Q: What does GGA-PBEsol give for M'-yttrium orthotantalate (P2/c, No. 13)?
A: The wavenumber of the lowest-lying optical phonon at the Brillouin zone centre (negative if imaginary) is 118.7 cm^-1, the average high-frequency dielectric constant is 4.694 and the n_avg (long-wavelength limit, mean over directions) is 2.167.

Task: estimate the HSE result for ScY3Ga2N6 (P3m1).
Answer: wavenumber of the lowest-lying optical phonon at the Brillouin zone centre (negative if imaginary) 57.36 cm^-1